1. Ag3 P6 Sn5 (space group I-43m): DD-r²SCANH with spin-orbit coupling offset of the lowest direct gap above the band gap computed with DD-r²SCANH 0.03 eV
2. Cr2Ti2O7 (space group P-1): r²SCAN+U largest site-resolved magnetic moment 2.39 μB, FM stabilisation energy against the most favourable competing order -13.5 meV per magnetic atom
3. O9 Ta3 Y1 (10-2) surface (space group P21/m): r²SCAN surface energy σ 0.9 J/m²
4. Mg2 Os4 Si5 (space group Ibam): r²SCAN volume 14 Å3/atom
5. AgZn3 (space group Pm-3m), start: PBEsol: G₀W₀@PBEsol excited-electron lifetime at 2 eV from one-shot GW on top of PBEsol 12.0 fs, electron λ_inel (2 eV, G₀W₀ on PBEsol) 19.5 nm, hole lifetime at 2 eV (G0W0 on PBEsol) 12.8 fs, hole IMFP at 2 eV from PBEsol-based G0W0 15.1 nm, electron λ_inel (5 eV, G₀W₀ on PBEsol) 4.5 nm
6. Ta7 W1 (space group Pm-3): r²SCAN modulus of rigidity 52 GPa, Young's modulus (Y) 145 GPa
7. Al2 N4 Si1 Zn1 (space group I-42m): HISS computed E_g (HISS) 5.24 eV, computed E_g^dir − E_g (HISS) 0.25 eV
8. F13 Li7 Mg3 O3 Sr3 (space group P4/nmm): r²SCAN ΔE_f -3.4 eV/atom